Simulation summary

Calculations on Zr3Ni2Ge3 [Cmcm] with DFT (r2SCAN) yield a magnetic moment of 0.00 μB/atom.

With G₀W₀@r²SCAN, we obtain for Ba2SrWO6 [C2/m] an offset of the lowest direct bandgap above the fundamental bandgap in one-shot GW before excitonic corrections of 0.13 eV.